When layered hexagonal (held flat) GaN with Ca on 16.7% of the cation sites and Si on 16.7% of the cation sites (clamped to the wurtzite phase's (0001) plane at -2% biaxial strain, one quasi-random Ga32Ca8Si8N48 cell) is calculated with HSE06 on r2SCAN+rVV10 geometries (remark: not checked against measurements), the highest filled level relative to the wurtzite film's (aligned at the anions) is 0.09 eV and the lowest empty level relative to the wurtzite film's (aligned at the anions) is -0.79 eV.